{"compound": "Cu2Ga2Te3Se (210)", "space_group": "C2", "method": "r²SCAN+rVV10", "surface energy σ [J/m^2]": 0.55}
{"compound": "Cr8Re (211)", "space_group": "I4/mmm", "method": "r²SCAN", "surface energy σ [J/m^2]": 3.02}